Si (elemental silicon) (#227), fully relaxed (111)[1-10] shear deformation
functional: r2SCAN meta-GGA
normal strain εn across the shear plane at γ = 1.4%: 0.0 %
normal strain εn across the shear plane at γ = 3.5%: 0.0 %
normal strain εn across the shear plane at γ = 7%: 0.1 %
normal strain εn across the shear plane at γ = 10.5%: 0.2 %
normal strain εn across the shear plane at γ = 14%: 0.3 %
normal strain εn across the shear plane at γ = 17.5%: 0.2 %

ZnO (P63mc), wurtzite structure, in shear on (0001) along [1-100], other stresses relaxed
functional: r2SCAN meta-GGA
normal strain εn across the shear plane at γ = 1.4%: 0.0 %
normal strain εn across the shear plane at γ = 3.5%: 0.0 %
normal strain εn across the shear plane at γ = 7%: 0.1 %
normal strain εn across the shear plane at γ = 10.5%: 0.2 %
normal strain εn across the shear plane at γ = 14%: 0.4 %
normal strain εn across the shear plane at γ = 17.5%: 0.4 %

InP (indium monophosphide) (#216), ordered substitutional alloy with Ga occupying 1/4 of the In sites, P-43m In3GaP4 cell, zero net charge, (111)[11-2] shear deformation with all other strains free to relax
functional: r2SCAN meta-GGA
normal strain εn across the shear plane at γ = 21%: -0.3 %
normal strain εn across the shear plane at γ = 24.5%: -0.5 %
normal strain εn across the shear plane at γ = 28%: -0.7 %
normal strain εn across the shear plane at γ = 31.5%: -1.0 %
normal strain εn across the shear plane at γ = 35%: -1.3 %
normal strain εn across the shear plane at γ = 38.5%: -1.7 %

NiSi (nickel monosilicide) (#62), MnP-type, b < a < c, equibiaxial tensile strain in the (100) plane, relaxed along the plane normal
functional: r2SCAN meta-GGA
out-of-plane strain at 0.8% biaxial strain: -0.7 %
out-of-plane strain at 2% biaxial strain: -1.8 %
out-of-plane strain at 4% biaxial strain: -3.3 %
out-of-plane strain at 5% biaxial strain: -4.0 %
out-of-plane strain at 6% biaxial strain: -4.8 %
out-of-plane strain at 6.7% biaxial strain: -5.5 %